{"compound": "ordered AlAs₀.₅P₀.₅", "space_group": "No. 115", "method": "r²SCAN", "ΔH_mix relative to AlP (F4̄3m) and AlAs (F4̄3m) [meV atom⁻¹]": 7.077}